First-principles data

OH-terminated amorphous HfO2 (6.7 OH nm⁻²), reaction [C5HF6O2]* + HfCl4 → Cl* + [C5HF6O2]HfCl3* at a full inhibitor layer of hexafluoroacetylacetone (enol) (bound by Hhfac + OH* → C5HO2F6* + H2O; 2.5 per nm²), less one molecule per cell,, 1.19 nm² supercell / HSE06-D3(BJ)//r2SCAN+rVV10 (remark: not checked against measurements; a lower path may exist; one patch of a glass that a learned potential made; the reference layer relaxed to a lower form; the top may be a constrained point on the way into the layer; the top of the way in, as none of the reaction's own was located) / ETS relative to the separated reactants: -0.67 eV
bare TiN(100), reaction [C5H7O2]* + Mo(C6H6)2 → [C5H7O2]Mo(C6H6)* + C6H6 at a full inhibitor layer of acetylacetone (enol) (bound by Hacac → C5H7O2* + ½ H2; 3.4 per nm²), less one molecule per cell,, 1.78 nm² cell / optB88-vdW//r2SCAN+rVV10 (remark: not checked against measurements; a structure isn't fully relaxed; the top may be a constrained point on the way into the layer) / ETS relative to the separated reactants: 0.61 eV
OH-terminated amorphous SiO2 (4.1 OH nm⁻²), reaction O-[C3H9Si]* + LaCp3 → O-La(C5H5)2* + [C3H9Si]C5H5 (LaCp3 = tris(cyclopentadienyl)lanthanum) at a full inhibitor layer of (dimethylamino)trimethylsilane (bound by SiMe3(NMe2) + H* → SiC3H9* + C2H7N; 2.8 per nm²), 1.45 nm² supercell / ωB97M-V//r2SCAN+rVV10 (remark: not checked against measurements; a higher saddle may lie on the way; from a constrained structure, not a true saddle; one patch of a glass that a learned potential made; the slab has a lower form; the true top may be higher) / ETS relative to the separated reactants: 1.42 eV
bare Cu(111), reaction Hf(OiPr)4 → C12H27HfO4* + H* (by C-H scission; Hf(OiPr)4 = tetraisopropoxohafnium) at a full inhibitor layer of acetic acid (bound by AcOH → C2H3O2* + ½ H2; 6.7 per nm²), less one molecule per cell,, 1.48 nm² cell / r2SCAN+rVV10 (remark: not checked against measurements; the inhibitors move aside, over an unknown barrier) / ETS relative to the separated reactants: -0.22 eV / Ea from the adsorbed state: 0.69 eV / change in transition-state energy on inhibition, inhibited minus uninhibited, most favourable site on each surface: 0.81 eV / reaction energy before product desorption, relative to the separated reactants: -0.87 eV
W(110) (clean surface), reaction SiH2(NEt2)2 → SiH(NEt2)2* + H* (SiH2(NEt2)2 = bis(diethylamino)silane) at a full inhibitor layer of butanethiol (bound by BuSH → C4H9S* + ½ H2; 6.1 per nm²), less one molecule per cell,, 1.48 nm² supercell / rev-vdW-DF2//r2SCAN+rVV10 (remark: not checked against measurements; the inhibitors move aside, over an unknown barrier; the reference layer relaxed to a lower form; the top may be a constrained point on the way into the layer) / ETS relative to the separated reactants: 3.14 eV / change in transition-state energy on inhibition, inhibited minus uninhibited, most favourable site on each surface: 6.55 eV
bare Ru(0001), reaction Ru(EtCp)2 → C14H17Ru* + H* (by C-H scission; Ru(EtCp)2 = bis(ethylcyclopentadienyl)ruthenium) at a full inhibitor layer of butyltrihydroxysilane (bound by Si(nBu)(OH)3 → SiC4H11O3* + ½ H2; 5.1 per nm²), 1.57 nm² cell / optB88-vdW//r2SCAN+rVV10 (remark: not checked against measurements; from a constrained structure, not a true saddle) / ETS relative to the separated reactants: 4.46 eV / Ea from the adsorbed state: 5.34 eV / change in transition-state energy on inhibition, inhibited minus uninhibited, most favourable site on each surface: 6.14 eV